vdW-DF-cx predicts that Al substituting for Si in SrAg2GeSi (space group I4mm) (1 in 5) has a DOS within ~0.4 eV of E<sub>F</sub> of 0.346 states/eV per atom.
r2SCAN+D3(BJ)-ATM predicts that PdNb<sub>2</sub>S<sub>6</sub> (space group #12) has a DOS within ~0.4 eV of E<sub>F</sub> of 0.129 states/eV per atom.
r²SCAN predicts that a neutral V<sub>F</sub> center in CaRhAsF (space group #129) (32-atom cell) has a DOS within ~0.4 eV of E<sub>F</sub> of 0.450 states/eV per atom.
HSE gives a neutral Ti<sub>Ni</sub> center in TiNiSi<sub>4</sub> (space group #12) (36-atom cell) a DOS within ~0.4 eV of E<sub>F</sub> of 0.253 states/eV per atom.
SCAN+rVV10 predicts that a Cd<sub>Al</sub> center (next to 9 Al and 3 Mn) in Mn<sub>5</sub>Al<sub>8</sub> (space group #160) (1 in 16) (remark: doubtful) has a DOS within ~0.4 eV of E<sub>F</sub> of 0.513 states/eV per atom, a spin polarization near the Fermi level of -27.69 %, a total spin moment per cell of 17.91 Bohr magnetons and a maximum site-projected spin moment of 2.863 Bohr magnetons.
TM predicts that LaAl4 (space group Immm) has a DOS within ~0.4 eV of E<sub>F</sub> of 0.482 states/eV per atom.
SG4 gives Lu2Ni2In (space group P4/mbm) a DOS within ~0.4 eV of E<sub>F</sub> of 0.691 states/eV per atom.
N12 gives δ-Sb<sub>2</sub>Te a DOS within ~0.4 eV of E<sub>F</sub> of 0.152 states/eV per atom.
HSE predicts that CrAl<sub>3</sub> (space group #139) has a DOS within ~0.4 eV of E<sub>F</sub> of 0.217 states/eV per atom and a maximum site-projected spin moment of 3.464 Bohr magnetons.
GGA-PBEsol gives YNiO<sub>3</sub> (space group #167) a DOS within ~0.4 eV of E<sub>F</sub> of 0.361 states/eV per atom, a maximum site-projected spin moment of 0.003 Bohr magnetons and a spin polarization near the Fermi level of -12.32 %. Measurements on YNiO3 (phase not stated) find an ordered moment of 1.4 μB (for Ni, Ni2+ site, expanded octahedra, neutron diffraction).
optB88-vdW gives As substituting for Si in Ta2Ni2GeSi (space group Pmc21) (1 in 4) a DOS within ~0.4 eV of E<sub>F</sub> of 0.543 states/eV per atom.
r²SCAN predicts that an As<sub>Ge</sub> center in V<sub>6</sub>AlGe (space group #200) (1 in 4) has a DOS within ~0.4 eV of E<sub>F</sub> of 1.171 states/eV per atom, a spin polarization near the Fermi level of -16.28 %, a total spin moment per cell of 8.487 Bohr magnetons and a maximum site-projected spin moment of 0.305 Bohr magnetons.
r2SCAN+rVV10 gives a W<sub>Zr</sub> center (site 1 of 3) in Zr<sub>10</sub>Si<sub>7</sub> (space group #162) (1 in 30) a DOS within ~0.4 eV of E<sub>F</sub> of 0.504 states/eV per atom.
HSEsol gives enargite Cu<sub>3</sub>AsS<sub>4</sub> a DOS within ~0.4 eV of E<sub>F</sub> of 0.014 states/eV per atom.
r²SCAN gives a Cd<sub>Pd</sub> center (site 1 of 2) in D022 NbPd<sub>3</sub> (space group #139) (1 in 27) a DOS within ~0.4 eV of E<sub>F</sub> of 0.494 states/eV per atom.
r2SCAN+D3(BJ) predicts that 1T-VS<sub>2</sub> (space group #164) has a DOS within ~0.4 eV of E<sub>F</sub> of 0.545 states/eV per atom, a spin polarization near the Fermi level of 67.88 % and a maximum site-projected spin moment of 1.084 Bohr magnetons.
SOGGA gives YMnRuC<sub>2</sub> (space group #119) a DOS within ~0.4 eV of E<sub>F</sub> of 0.625 states/eV per atom, a spin polarization near the Fermi level of -13.26 % and a maximum site-projected spin moment of 0.581 Bohr magnetons.
M11-L gives Cd substituting for Cu in theta-Al2Cu (space group I4/mcm) (25% Cd) a DOS within ~0.4 eV of E<sub>F</sub> of 0.299 states/eV per atom.
r²SCAN gives a neutral V<sub>Se</sub> center in TiMoSeTe<sub>3</sub> (space group #2) (24-atom cell) (remark: doubtful: the average over energy may be far from the value at the Fermi level itself, and can even change the other way) a DOS within ~0.4 eV of E<sub>F</sub> of 0.476 states/eV per atom.
r²SCAN predicts that Zn substituting for Pt (site 2 of 2) in D024 TiPt3 (space group P63/mmc) (1 in 24) has a DOS within ~0.4 eV of E<sub>F</sub> of 0.539 states/eV per atom.
r2SCAN+SOC predicts that a Te<sub>S</sub> center (site 1 of 2) in Sc<sub>8</sub>P<sub>3</sub>S<sub>4</sub>O (space group #166) (1 in 8) has a DOS within ~0.4 eV of E<sub>F</sub> of 0.407 states/eV per atom.
LDA (VWN) gives ScTaAu<sub>8</sub> (space group #83) a DOS within ~0.4 eV of E<sub>F</sub> of 0.392 states/eV per atom.
HSE predicts that a neutral Sb<sub>Ga</sub> center (next to 1 P and 3 Sb) in ordered Ga<sub>0.6</sub>Al<sub>0.4</sub>P<sub>0.4</sub>Sb<sub>0.6</sub> (space group #160) (30-atom cell) (remark: doubtful: the average over energy may be far from the value at the Fermi level itself, and can even change the other way) has a DOS within ~0.4 eV of E<sub>F</sub> of 0.061 states/eV per atom.
r2SCAN+SOC predicts that Sn substituting for Al (15-fold site) in Ir2Al8Ge (space group C2/m) (12.5% Sn) has a DOS within ~0.4 eV of E<sub>F</sub> of 0.189 states/eV per atom.
r2SCAN+SOC gives V substituting for W in WSi4C5 (space group R3m) (1 in 4) a DOS within ~0.4 eV of E<sub>F</sub> of 0.204 states/eV per atom.
r²SCAN predicts that Zr<sub>3</sub>C<sub>2</sub>Si (space group #194) has a DOS within ~0.4 eV of E<sub>F</sub> of 0.279 states/eV per atom.
v2-sregTM predicts that Ni<sub>5</sub>ZnP (space group #123) has a DOS within ~0.4 eV of E<sub>F</sub> of 0.948 states/eV per atom.
r2SCAN+SOC predicts that CaTi<sub>2</sub>Ga<sub>4</sub> (space group #139) has a DOS within ~0.4 eV of E<sub>F</sub> of 0.706 states/eV per atom.
HSE predicts that AgAu<sub>5</sub>Zn<sub>3</sub>Ga<sub>6</sub> (space group #157) (middle pair) has a DOS within ~0.4 eV of E<sub>F</sub> of 0.315 states/eV per atom.
rMS-RPBEl gives a neutral Mg-on-Al antisite in Ca3Mg2Al (space group P2/m) (48-atom cell) a DOS within ~0.4 eV of E<sub>F</sub> of 0.666 states/eV per atom.
HSE predicts that Ag substituting for Ge in PdNiGe (space group P4/nmm) (1 in 8) has a DOS within ~0.4 eV of E<sub>F</sub> of 0.217 states/eV per atom.
r²SCAN predicts that a neutral Zn vacancy (site 1 of 2) in BaZn2Al (space group R3m) (32-atom cell) has a DOS within ~0.4 eV of E<sub>F</sub> of 0.614 states/eV per atom.